Task: estimate the G₀W₀@r²SCAN, before the exciton result for Rb5TbO4 (space group Pmmn) (remark: 4f levels left out).
Answer: theoretical fundamental gap from G0W0 without electron–hole interaction 3.78 eV

Q: What does DFT-r2SCAN give for scandium monotelluride (space group Fm-3m, no. 225)?
A: The magnetization M is 0.00 Bohr magnetons per atom.

Q: What does r²SCAN+rVV10 give for Cs₂ZnZrSe₄ (space group Fddd, no. 70)?
A: The G is 7 GPa and the Young's modulus is 18 GPa.

Task: estimate the r²SCAN+U result for PtTiO3 (space group P-1).
Answer: formation energy -2.00 eV/atom

Q: What does r²SCAN+rVV10 give for BiSb₃Te₆ (space group R3m, no. 160)?
A: The ρ_calc is 6.66 g/cm^3, the formation energy ΔE_cp relative to the most competing phases is -3 meV atom⁻¹ and the atomisation energy per atom is 2.76 eV/atom.

Q: What does r²SCAN+rVV10 give for the (102) surface of LiAlTe2 (space group I-42d)?
A: The specific surface energy is 0.51 J/m^2.

Q: What does r²SCAN+rVV10 give for a (100)-oriented surface of Ba₂Ag₂Sn (space group C2/c, no. 15)?
A: The specific surface energy is 0.72 J/m^2.

Q: What does DFT-HSE06 give for ZnAlPS (space group R3m, no. 160)?
A: The theoretical minimum direct band gap is 3.09 eV, the ρ_calc is 3.19 g/cm^3 and the formation energy ΔE_cp relative to the most competing phases is -5 meV atom⁻¹.

Task: estimate the r²SCAN+rVV10 result for KAg2NbSe4 (space group Ama2).
Answer: magnetization M 0.00 Bohr magnetons per atom

Task: estimate the DFT-r2SCAN result for Ta₅Ga₂C₃ (space group R-3m, no. 166).
Answer: rms Fermi velocity 5.13 10⁵ m/s, ω_p,a 3.82 eV, ω_p (E ∥ b) 3.82 eV and c-axis plasma frequency 1.57 eV

Q: What does DFT-r2SCAN give for the (02-21) surface of GeSi3O8 (space group P3221)?
A: The specific surface energy is 1.60 J/m^2.

Task: estimate the DFT-r2SCAN result for a (011)-oriented surface of BaZn₂O₃ (space group Immm, no. 71) (remark: may be polar).
Answer: specific surface energy 2.03 J/m^2